DFT results

| Formula | Symmetry | Case | Functional | Remark | Result |
|---|---|---|---|---|---|
| ZrAlN2 | P-3m1 | - | PBEsol | - | DOS near EF (about ±0.4 eV) 0.243 states/eV per atom |
| WOSe | P-6m2, hexagonal | - | r2SCAN | doubtful: it includes the strain energy of another functional's geometry | formation enthalpy -1.1 eV per atom |
| BaTa2O6 (barium metatantalate) | Pbam, orthorhombic | (100) slab, 12.2-Å-thick slab | LDA | - | electron affinity 3.6 eV |
| Sn3Ge2SiN8 | Imm2, orthorhombic | Bi at the Ge position, 1 out of 4 | r2SCAN | - | unit-cell parameter a 6.142 angstrom; b 6.198 angstrom; lattice parameter c 8.695 angstrom; average of the 6 shortest interatomic distances from the doping site 2.292 angstrom; volumetric strain based on volume per atom 4.593 % |